Q: What does r²SCAN give for Zn6Fe (space group No. 225) (biaxial ε∥ = +2%, (111) plane)?
A: The volume is 15 Å³ per atom.

Q: What does r²SCAN0 give for In3Al2BP6 (space group P3m1)?
A: The theoretical direct gap Eg,dir is 1.403 eV.

Task: estimate the HSE06@PBE result for ordered Ga0.75Al0.25Sb (space group No. 8).
Answer: theoretical band-gap energy 0.6 eV

Task: estimate the PBEsol+SOC result for Zn2Au2Pd (space group No. 166).
Answer: electronic DOS in a window of about ±0.2 eV centered on the Fermi energy 0.233 states/eV per atom

Q: What does GGA-PBEsol give for SnCo2SeS2 (space group C2/m)?
A: The elastic Debye temperature θD is 342.0 K.

Task: estimate the AM05 result for Pt3Nb (space group No. 139) (biaxial ε∥ = +2.4%, (001) plane) (remark: doubtful: the average over energy may be far from the value at the Fermi level itself, and can even change the other way).
Answer: electronic DOS in a window of about ±0.2 eV centered on the Fermi energy 0.499 states/eV per atom

Task: estimate the HSE result for ordered Cd0.2Zn0.8O (space group No. 139) (biaxial ε∥ = +1%, (001) plane).
Answer: theoretical direct gap Eg,dir 2.996 eV

Q: What does r²SCAN give for Zn2HfZrN4 (space group P2/m) (remark: doubtful)?
A: The electron band mass is 0.58 m_0.